First-principles data

According to r2SCAN+rVV10, Tl₂Cu₂HfTe₄ in C2/m has a volume of 27 Å³/atom.

At the r²SCAN level, Li3Ga5Si2 in P-4m2 shows a density of 4.25 g/cm³, an energy above competing phases of 101 meV/atom, a cohesive energy of 2.97 eV/atom and a states at Fermi level of 0.20 per eV per atom.

According to r2SCAN with independent particles and HSE06's gap, Mo2Sb3BO12 in C2/c has an electronic permittivity by independent particles of 5.22, a Abbe number of 17.1, a spread of the onset of absorption between polarisations of 0.08 eV and an absorption coefficient at 589 nm of 0.00 per μm.

At the GGA-PBEsol level, YAgCd (0001) in P-62m shows a surface energy of 1.2 J/m2.

According to r²SCAN, RbAlTiO₄ in Pmm2 has a magnetic moment of 0.0 μB/atom.

At the r²SCAN level, MgWN2 in P63/mmc shows a hole mass in the heaviest direction of 1.00 mₑ, a holes' distance to the next band at their edge of 1.32 eV, an electrons' least distance to the next band, among the states near their edge of 0.00 eV and a holes' least distance to the next band, among the states near their edge of 0.77 eV.

According to r²SCAN, Li₂ZnSnTe₄ in I-4 has a density of 4.66 g/cm³, an energy above competing phases of -17 meV/atom and a cohesive energy of 2.80 eV/atom.

According to a calculation of effective masses (r2SCAN on HSE06's structure, without spin-orbit coupling), gamma-GeSi₂N₄ has a mean hole mass of 0.84 mₑ, a density-of-states mass of the electrons of 0.33 mₑ, an electron mass in the lightest direction of 0.35 mₑ, an electron mass in the heaviest direction of 0.35 mₑ, an electrons' distance to the next band at their edge of 0.36 eV and a density-of-states mass of the holes of 6.55 mₑ.

According to an independent-particle absorption spectrum (r2SCAN+rVV10, shifted to HSE06's gap), Ba2IrNbO6 in Fm-3m (gap: HSE06, wavelength: 589, thickness: 500) has a calculated height of the onset of absorption above the band gap of 0.69 eV, a spread of the onset of absorption between polarisations of 0.00 eV, an absorption coefficient at 589 nm of 0.00 per μm, a limiting solar efficiency of a film 500 nm thick of 1.1 %, a refractive index at 589 nm of 2.56 and a birefringence at 589 nm of 0.000.

According to r2SCAN+rVV10, Tl₃I₂Br in Cmmm has a density-of-states mass of the electrons of 0.37 mₑ, an electron mass in the lightest direction of 0.30 mₑ, an electron mass in the heaviest direction of 0.42 mₑ, an electrons' distance to the next band at their edge of 0.76 eV, a density-of-states mass of the holes of 1.16 mₑ and a hole mass in the lightest direction of 0.24 mₑ.

At the r2SCAN, static, by perturbation theory level, BaCdTiSe₄ in I-4 shows a powder-averaged static d of 49.27 pm/V and a largest static d for like polarisations of 67.31 pm/V.

At the r²SCAN level, CaBeSi in P6₃/mmc shows a calculated band gap of 0.0 eV.